Computed values

wurtzite AlN, Zr_Al-Y_Al, charge 0, spin 1/2, about Cs symmetry, nucleus: Al with 4 N at 1.87 to 1.93 Å, 3.0 Å from the atom with the most spin | PBEsol on HSE06 geometries (remark: the isotropic part lacks core polarization) | a_iso(²⁷Al) 33.6 MHz | b(²⁷Al) = (A∥ − A_iso)/2 0.71 MHz
corundum (Al2O3), Ru_i defect, charge +1, spin 1/2, about Ci symmetry, nucleus: Al with 6 O at 1.81 to 2.13 Å and 1 Ru at 2.24 Å, 2.24 Å from the atom with the most spin, mean of 2 alike | r2SCAN on HSE06 geometries (remark: the isotropic part lacks core polarization) | a_iso(²⁷Al) -11.9 MHz | b(²⁷Al) = (A∥ − A_iso)/2 1.02 MHz
MgO [Fm-3m], Al on Mg's site next to N on O's site, charge +1, spin 1/2, about C2v symmetry, nucleus: Al with 5 O at 1.95 to 1.99 Å and 1 N at 1.98 Å, part of the defect, 1.98 Å from the atom with the most spin | r2SCAN on HSE06 geometries (remark: the isotropic part lacks core polarization) | a_iso(²⁷Al) -26.1 MHz | b(²⁷Al) = (A∥ − A_iso)/2 0.48 MHz
cubic Y2O3, V_O-Al_Y, charge +1, spin 1/2, on the Y site with 6 O at a mean 2.28 Å, about C1 symmetry, nucleus: Al with 4 O at 1.83 to 1.88 Å, part of the defect, 3.72 Å from the atom with the most spin | PBEsol on HSE06 geometries (remark: the isotropic part lacks core polarization) | a_iso(²⁷Al) -2.49 MHz | b(²⁷Al) = (A∥ − A_iso)/2 0.90 MHz